## amorphous Si62B28Ca10 oxynitride with 58% N
r2SCAN+rVV10 results
remark: a learned potential made the glass
density: 2.583 g/cm3
elastic modulus: 130.399 GPa
mean cationic coordination number ⟨CN⟩: 3.899
bond length averaged over all bonds: 1.763 angstrom
E_form: -1.774 eV atom⁻¹

## non-crystalline In₀.₄₃Ga₀.₃₇Al₀.₁₃Zn₀.₀₇O₁.₄₇
r2SCAN+rVV10 results
remark: a learned potential made the glass; this method failed its lab check; its conductivities tend to be low
Allen-Feldman thermal conductivity at 100 K: 0.432 W/m-K
Allen-Feldman thermal conductivity at 150 K: 0.571 W/m-K
Allen-Feldman thermal conductivity at 200 K: 0.667 W/m-K
Allen-Feldman thermal conductivity at 250 K: 0.733 W/m-K
Allen-Feldman thermal conductivity at 400 K: 0.838 W/m-K
Allen-Feldman thermal conductivity at 500 K: 0.870 W/m-K

## non-crystalline Al₀.₆₃P₀.₃Si₀.₀₇O₁.₈₃
r2SCAN+rVV10 results
remark: a learned potential made the glass
harmonic vibrational heat capacity per unit mass at 100 K: 0.241 J g⁻¹ K⁻¹
harmonic vibrational heat capacity per unit mass at 150 K: 0.402 J g⁻¹ K⁻¹
harmonic vibrational heat capacity per unit mass at 200 K: 0.542 J g⁻¹ K⁻¹
harmonic vibrational heat capacity per unit mass at 250 K: 0.658 J g⁻¹ K⁻¹
harmonic vibrational heat capacity per unit mass at 300 K: 0.753 J g⁻¹ K⁻¹
harmonic vibrational heat capacity per unit mass at 400 K: 0.892 J g⁻¹ K⁻¹

## 58SnO2-27ZnO-15WO3 glass (mol%)
r2SCAN+rVV10 results
remark: a learned potential made the glass
harmonic vibrational heat capacity per unit mass at 100 K: 0.166 J g⁻¹ K⁻¹
harmonic vibrational heat capacity per unit mass at 150 K: 0.241 J g⁻¹ K⁻¹
harmonic vibrational heat capacity per unit mass at 200 K: 0.300 J g⁻¹ K⁻¹
harmonic vibrational heat capacity per unit mass at 250 K: 0.344 J g⁻¹ K⁻¹
harmonic vibrational heat capacity per unit mass at 300 K: 0.376 J g⁻¹ K⁻¹
harmonic vibrational heat capacity per unit mass at 400 K: 0.419 J g⁻¹ K⁻¹